{"compound": "CCHCH2CCCHCHC* dissociation into CCH2CHC* and CCHCHC* on Ru(0001)", "method": "RPBE//rev-vdW-DF2", "remark": "not checked against measurements", "reaction energy (each species adsorbed separately) [eV]": -0.54}